formula; case; functional; remark; result
amorphous HfO2 with 6.7 OH per nm²; "HfCl4 adsorbed on a full inhibitor layer of 1,2-ethanedithiol (bound by ethanedithiol + OH* → C2H5S2* + H2O; 3.3 per nm²), less one molecule per cell,, 1.19 nm² cell"; transition-state theory on rev-vdW-DF2//r2SCAN+rVV10; "not checked against measurements; one patch of a glass that a learned potential made; with estimated vibrations"; "Arrhenius activation energy of molecular desorption (250 °C) 1.09 eV; log10 of the rate constant of molecular desorption in s⁻¹ (150 °C) 4.7; log10 of the rate constant of molecular desorption in s⁻¹ (250 °C) 7.2; log10 of the rate constant of molecular desorption in s⁻¹ (350 °C) 8.9"
bare (111) face of copper; "RuO4 adsorbed on a full inhibitor layer of octylphosphonic acid (bound by OctPO3H2 → PC8H18O3* + ½ H2; 5.4 per nm²), 1.48 nm² supercell"; transition-state theory on r2SCAN+rVV10; "not checked against measurements; with estimated vibrations"; "Arrhenius activation energy of molecular desorption (250 °C) 0.38 eV; log10 of the prefactor of molecular desorption in s⁻¹ (250 °C) 15.4; log10 of the rate constant of molecular desorption in s⁻¹ (150 °C) 10.8; log10 of the rate constant of molecular desorption in s⁻¹ (250 °C) 11.7; log10 of the rate constant of molecular desorption in s⁻¹ (350 °C) 12.3"
wurtzite-structure (B4) CoO(0001) with 5.7 bridging OH per nm², standing in for the native oxide of cobalt; "tetrakis(dimethylamido)hafnium adsorbed on a full inhibitor layer of butylphosphonic acid (bound by BuPO3H2 → PC4H10O3* + H*; 2.8 per nm²), less one molecule per cell,, 1.40 nm² supercell"; transition-state theory on rev-vdW-DF2//r2SCAN+rVV10; "not checked against measurements; this method nearly closes the oxide's gap; with estimated vibrations"; "Arrhenius activation energy of molecular desorption (250 °C) 0.97 eV; log10 of the rate constant of molecular desorption in s⁻¹ (150 °C) 10.7; log10 of the rate constant of molecular desorption in s⁻¹ (250 °C) 13.0"
W(110) + (2×1)-O(3-fold hollow) at θ = 1/2; "bis(ethylcyclopentadienyl)ruthenium adsorbed on a full inhibitor layer of butanethiol (bound by BuSH → C4H9S* + ½ H2; 5.3 per nm²), less one molecule per cell,, 1.70 nm² supercell"; transition-state theory on optB88-vdW//r2SCAN+rVV10; "not checked against measurements; the reference layer relaxed to a lower form; with estimated vibrations"; "Arrhenius activation energy of molecular desorption (250 °C) 0.81 eV; log10 of the rate constant of molecular desorption in s⁻¹ (150 °C) 8.6; log10 of the rate constant of molecular desorption in s⁻¹ (250 °C) 10.4; log10 of the rate constant of molecular desorption in s⁻¹ (350 °C) 11.7"
clean TiN(100) surface; "MoCl5 adsorbed on a full inhibitor layer of imidazole (bound by imidazole → C3H3N2* + ½ H2; 3.9 per nm²), less one molecule per cell,, 1.78 nm² supercell"; transition-state theory on r2SCAN+rVV10; "not checked against measurements; the inhibitors move aside, over an unknown barrier; with estimated vibrations"; "Arrhenius activation energy of molecular desorption (400 °C) 4.70 eV; log10 of the prefactor of molecular desorption in s⁻¹ (400 °C) 19.3; log10 of the rate constant of molecular desorption in s⁻¹ (250 °C) -26.0; log10 of the rate constant of molecular desorption in s⁻¹ (400 °C) -15.9; log10 of the rate constant of molecular desorption in s⁻¹ (550 °C) -9.5"
bare (110) face of molybdenum; "MoO2Cl2 adsorbed on a full inhibitor layer of (dimethylamino)dimethyl(3,3,3-trifluoropropyl)silane (bound by SiMe2(C2H4CF3)(NMe2) → SiC7H15NF3* + ½ H2; 2.0 per nm²), less one molecule per cell,, 1.54 nm² supercell"; transition-state theory on rev-vdW-DF2//r2SCAN+rVV10; "not checked against measurements; with estimated vibrations"; "Arrhenius activation energy of molecular desorption (400 °C) 4.91 eV; log10 of the rate constant of molecular desorption in s⁻¹ (250 °C) -29.1; log10 of the rate constant of molecular desorption in s⁻¹ (400 °C) -18.6; log10 of the rate constant of molecular desorption in s⁻¹ (550 °C) -11.9"
a-Al2O3 (F coverage: 7.2 nm⁻²); "tricarbonyl(trimethylenemethane)ruthenium adsorbed on a full inhibitor layer of aniline (bound by aniline → aniline*; 0.9 per nm²), 1.11 nm² supercell"; transition-state theory on ωB97M-V//r2SCAN+rVV10; "not checked against measurements; one patch of a glass that a learned potential made; the slab has a lower form; with estimated vibrations"; "Arrhenius activation energy of molecular desorption (250 °C) 0.63 eV; log10 of the rate constant of molecular desorption in s⁻¹ (150 °C) 10.0; log10 of the rate constant of molecular desorption in s⁻¹ (250 °C) 11.5; log10 of the rate constant of molecular desorption in s⁻¹ (350 °C) 12.4"
dried amorphous SiO2, with strained, exposed Si and 1.4 free OH per nm²; "tetrakis(dimethylamido)hafnium adsorbed on a full inhibitor layer of aniline (bound by aniline → C6H6N* + H*; 1.4 per nm²), 1.45 nm² cell"; transition-state theory on optB88-vdW//r2SCAN+rVV10; "not checked against measurements; one patch of a glass that a learned potential made; the slab has a lower form; with estimated vibrations"; "Arrhenius activation energy of molecular desorption (250 °C) 1.97 eV; log10 of the rate constant of molecular desorption in s⁻¹ (150 °C) -1.2; log10 of the rate constant of molecular desorption in s⁻¹ (250 °C) 3.3; log10 of the rate constant of molecular desorption in s⁻¹ (350 °C) 6.4"
a-InGaZnO4 slab with 6.9 surface OH per nm²; bis(ethylbenzene)molybdenum adsorbed, 1.16 nm² supercell; transition-state theory on optB88-vdW//r2SCAN+rVV10; "not checked against measurements; an electron probably moves on adsorption; one patch of a glass that a learned potential made; the slab has a lower form"; "Arrhenius activation energy of molecular desorption (250 °C) 1.47 eV; log10 of the rate constant of molecular desorption in s⁻¹ (150 °C) 0.6; log10 of the rate constant of molecular desorption in s⁻¹ (250 °C) 4.0; log10 of the rate constant of molecular desorption in s⁻¹ (350 °C) 6.2; log10 of the rate constant of molecular desorption in s⁻¹ (450 °C) 7.9"
bare WC(0001), W-terminated; "tricarbonyl(trimethylenemethane)ruthenium adsorbed on a full inhibitor layer of aniline (bound by aniline → C6H6N* + ½ H2; 3.4 per nm²), less one molecule per cell,, 0.88 nm² supercell"; transition-state theory on optB88-vdW//r2SCAN+rVV10; "not checked against measurements; the layer has a lower form; with estimated vibrations"; "Arrhenius activation energy of molecular desorption (250 °C) 1.88 eV; log10 of the rate constant of molecular desorption in s⁻¹ (150 °C) -2.2; log10 of the rate constant of molecular desorption in s⁻¹ (250 °C) 2.1; log10 of the rate constant of molecular desorption in s⁻¹ (350 °C) 5.0"
hydroxylated (0001) face of hexagonal La2O3 at an areal OH density of 10.0 nm⁻²; MoF6 adsorbed, 1.20 nm² supercell; transition-state theory on rev-vdW-DF2//r2SCAN+rVV10; "not checked against measurements; includes a surface proton's move; the slab has a lower form; the surface has many forms, and lower ones may exist"; "Arrhenius activation energy of molecular desorption (250 °C) 2.98 eV; log10 of the rate constant of molecular desorption in s⁻¹ (150 °C) -16.7; log10 of the rate constant of molecular desorption in s⁻¹ (250 °C) -9.9; log10 of the rate constant of molecular desorption in s⁻¹ (350 °C) -5.3; log10 of the rate constant of molecular desorption in s⁻¹ (450 °C) -2.0"
hydroxylated monoclinic ZrO2(-111), with 4.5 bridging OH per nm², carrying the product of Mo(PhEt)2 → Mo(PhEt)* + PhEt; H2 adsorbed, 1.33 nm² cell; transition-state theory on HSE06-D3(BJ)//r2SCAN+rVV10; "not checked against measurements; the precursor's own reaction is doubtful"; "Arrhenius activation energy of molecular desorption (250 °C) 0.12 eV; log10 of the rate constant of molecular desorption in s⁻¹ (150 °C) 12.4; log10 of the rate constant of molecular desorption in s⁻¹ (250 °C) 12.7; log10 of the rate constant of molecular desorption in s⁻¹ (350 °C) 12.9; log10 of the rate constant of molecular desorption in s⁻¹ (450 °C) 13.0"
bare (0001) face of ruthenium; "RuO4 adsorbed on a full inhibitor layer of diethyl sulfide (bound by Et2S → C2H5S* + C2H5*; 2.5 per nm²), less one molecule per cell,, 1.57 nm² supercell"; transition-state theory on r2SCAN+rVV10; "not checked against measurements; a structure isn't fully relaxed; with estimated vibrations"; "Arrhenius activation energy of molecular desorption (250 °C) 4.63 eV; log10 of the prefactor of molecular desorption in s⁻¹ (250 °C) 17.7; log10 of the rate constant of molecular desorption in s⁻¹ (150 °C) -37.4; log10 of the rate constant of molecular desorption in s⁻¹ (250 °C) -26.8; log10 of the rate constant of molecular desorption in s⁻¹ (350 °C) -19.7"
amorphous MoO3 with 4.1 OH per nm² (a model of molybdenum's native oxide); "H2 adsorbed on a full inhibitor layer of bis(dimethylamino)dimethylsilane (bound by SiMe2(NMe2)2 + H* → SiC4H12N* + C2H7N; 2.0 per nm²), 1.46 nm² cell"; transition-state theory on HSE06-D3(BJ)//r2SCAN+rVV10; "r2SCAN+rVV10 missed its lab check on layers' densities and losses; one patch of a glass that a learned potential made"; "Arrhenius activation energy of molecular desorption (250 °C) 0.06 eV; log10 of the rate constant of molecular desorption in s⁻¹ (150 °C) 12.5; log10 of the rate constant of molecular desorption in s⁻¹ (250 °C) 12.6; log10 of the rate constant of molecular desorption in s⁻¹ (350 °C) 12.7; log10 of the rate constant of molecular desorption in s⁻¹ (450 °C) 12.7"
disordered RuO2 on Ru(0001) with an OH density of 3.8 nm⁻² (ruthenium native-oxide model); dicarbonyl(cyclopentadienyl)(ethyl)ruthenium adsorbed, 1.57 nm² supercell; transition-state theory on r2SCAN+rVV10; "not checked against measurements; one patch of a glass that a learned potential made"; "Arrhenius activation energy of molecular desorption (250 °C) 1.02 eV; log10 of the prefactor of molecular desorption in s⁻¹ (250 °C) 18.1; log10 of the rate constant of molecular desorption in s⁻¹ (150 °C) 6.0; log10 of the rate constant of molecular desorption in s⁻¹ (250 °C) 8.3; log10 of the rate constant of molecular desorption in s⁻¹ (350 °C) 9.9; log10 of the rate constant of molecular desorption in s⁻¹ (450 °C) 11.0"
AlN(0001), with NH2 on three in four of the top Al atoms and NH3 on the rest, carrying the product of N-H* + Ru(dmpd)2 → N-Ru(dmpd)* + Hdmpd; H2 adsorbed, 1.00 nm² cell; transition-state theory on optB88-vdW//r2SCAN+rVV10; "not checked against measurements; the polar slab has an unscreened field; the precursor's own reaction is doubtful; the reference surface relaxed to a lower form"; "Arrhenius activation energy of molecular desorption (250 °C) 0.02 eV; log10 of the rate constant of molecular desorption in s⁻¹ (150 °C) 11.5; log10 of the rate constant of molecular desorption in s⁻¹ (250 °C) 11.6; log10 of the rate constant of molecular desorption in s⁻¹ (350 °C) 11.6; log10 of the rate constant of molecular desorption in s⁻¹ (450 °C) 11.6"
amorphous WO3 slab with a surface OH density of 4.1 per nm², modeling the native oxide on tungsten; (2,4-dimethylpentadienyl)(ethylcyclopentadienyl)ruthenium adsorbed, 1.46 nm² supercell; transition-state theory on optB88-vdW//r2SCAN+rVV10; "not checked against measurements; one patch of a glass that a learned potential made"; "Arrhenius activation energy of molecular desorption (250 °C) 1.07 eV; log10 of the rate constant of molecular desorption in s⁻¹ (150 °C) 5.6; log10 of the rate constant of molecular desorption in s⁻¹ (250 °C) 8.0; log10 of the rate constant of molecular desorption in s⁻¹ (350 °C) 9.7; log10 of the rate constant of molecular desorption in s⁻¹ (450 °C) 10.9"
Si(100)-(2×1), with one NH2 and one H on each dimer, and every NH2 on the same side of the row; "HfCl4 adsorbed on a full inhibitor layer of butanethiol (bound by BuSH + NH2* → C4H9S* + NH3; 3.4 per nm²), less one molecule per cell,, 1.18 nm² cell"; transition-state theory on optB88-vdW//r2SCAN+rVV10; "not checked against measurements; with estimated vibrations"; "Arrhenius activation energy of molecular desorption (250 °C) 1.49 eV; log10 of the rate constant of molecular desorption in s⁻¹ (150 °C) 0.4; log10 of the rate constant of molecular desorption in s⁻¹ (250 °C) 3.8; log10 of the rate constant of molecular desorption in s⁻¹ (350 °C) 6.1"
a-Si3N4 with 4.3 NH2/nm² and 4.3 NH/nm²; "bis(ethylcyclopentadienyl)ruthenium adsorbed on a full inhibitor layer of phenol (bound by phenol → C6H5O* + H*; 1.7 per nm²), less one molecule per cell,, 1.16 nm² supercell"; transition-state theory on optB88-vdW//r2SCAN+rVV10; "not checked against measurements; one patch of a glass that a learned potential made; the slab has a lower form; with estimated vibrations"; "Arrhenius activation energy of molecular desorption (250 °C) 1.39 eV; log10 of the rate constant of molecular desorption in s⁻¹ (150 °C) 1.7; log10 of the rate constant of molecular desorption in s⁻¹ (250 °C) 4.9; log10 of the rate constant of molecular desorption in s⁻¹ (350 °C) 7.0"
OH-functionalized 4H-SiC(0001) with one group on each top-layer Si atom; (cyclopentadienyl)tris(dimethylamido)hafnium adsorbed, 0.98 nm² supercell; transition-state theory on ωB97M-V//r2SCAN+rVV10; "not checked against measurements; on the hexagonally stacked one of this polytype's two terraces"; "Arrhenius activation energy of molecular desorption (250 °C) 0.76 eV; log10 of the rate constant of molecular desorption in s⁻¹ (150 °C) 10.0; log10 of the rate constant of molecular desorption in s⁻¹ (250 °C) 11.8; log10 of the rate constant of molecular desorption in s⁻¹ (350 °C) 12.9"